[r²SCAN] hexagonal Hf6PtSn2 (P-62m): electric field gradient V_zz at Pt = 42.0 ×10²¹ V/m², η of the EFG at Pt = 0.00
[r²SCAN] CaPdAu3 (Cmcm): electric field gradient V_zz at Pd = -6.59 ×10²¹ V/m²
[r²SCAN] SrIrGa6 (P4/mmm): electric field gradient V_zz at Ir = 3.73 ×10²¹ V/m², η of the EFG at Ir = 0.00
[r²SCAN] orthorhombic V6IrAl (Amm2): electric field gradient V_zz at Ir = -5.91 ×10²¹ V/m², η of the EFG at Ir = 0.46, unsigned quadrupole coupling constant (QCC) of Ir = 117 MHz, highest zero-field quadrupole resonance frequency of the Ir nuclei = 60.3 MHz
[r²SCAN] trigonal La2Pd3PtSn2 (P3m1): electric field gradient V_zz at Pt = 18.0 ×10²¹ V/m², η of the EFG at Pt = 0.00
[r²SCAN] tetragonal Sr2PdPt4Si3 (P-4m2): electric field gradient V_zz at Pd = -0.32 ×10²¹ V/m²
[r²SCAN] triclinic CuAuF5 (P-1): electric field gradient V_zz at Au = -20.1 ×10²¹ V/m², η of the EFG at Au = 0.03
[r²SCAN] tetragonal TiCoPt2 (I4/mmm): electric field gradient V_zz at Pt = 4.14 ×10²¹ V/m², η of the EFG at Pt = 0.00
[r²SCAN+rVV10] monoclinic Ba4AgAuI2 (P2/m): electric field gradient V_zz at Au = -4.79 ×10²¹ V/m², η of the EFG at Au = 0.25, unsigned quadrupole coupling constant (QCC) of Au = 63.3 MHz, highest zero-field quadrupole resonance frequency of the Au nuclei = 32.0 MHz
[r²SCAN] trigonal RuIr2 (P-3m1): electric field gradient V_zz at Ru = -0.35 ×10²¹ V/m², unsigned quadrupole coupling constant (QCC) of Ru = 3.90 MHz, highest zero-field quadrupole resonance frequency of the Ru nuclei = 1.17 MHz, electric field gradient V_zz at Ir = 1.42 ×10²¹ V/m², η of the EFG at Ir = 0.00
[r²SCAN] La3Rh2PtIn3 (P-62m): electric field gradient V_zz at Pt = 4.76 ×10²¹ V/m², η of the EFG at Pt = 0.00
[r²SCAN] orthorhombic PtAuZn2 (Pmmm): electric field gradient V_zz at Pt = 11.1 ×10²¹ V/m², η of the EFG at Pt = 0.58, electric field gradient V_zz at Au = -14.2 ×10²¹ V/m², η of the EFG at Au = 0.84, unsigned quadrupole coupling constant (QCC) of Au = 188 MHz, highest zero-field quadrupole resonance frequency of the Au nuclei = 105 MHz
[r²SCAN] hexagonal Y3Mg3CuAuZn (P-6): electric field gradient V_zz at Au = 18.9 ×10²¹ V/m², η of the EFG at Au = 0.00
[r²SCAN] orthorhombic YNiIr2Si2 (Imma): electric field gradient V_zz at Ir = 5.84 ×10²¹ V/m², η of the EFG at Ir = 0.64, unsigned quadrupole coupling constant (QCC) of Ir = 115 MHz, highest zero-field quadrupole resonance frequency of the Ir nuclei = 61.4 MHz
[r²SCAN] NiPtZn (C2/m): electric field gradient V_zz at Pt = 12.4 ×10²¹ V/m², η of the EFG at Pt = 0.10
[r²SCAN] Rb3Ag2HgF9 (P-3m1): electric field gradient V_zz at Hg = 4.58 ×10²¹ V/m², η of the EFG at Hg = 0.32, unsigned quadrupole coupling constant (QCC) of Hg = 42.8 MHz, highest zero-field quadrupole resonance frequency of the Hg nuclei = 21.8 MHz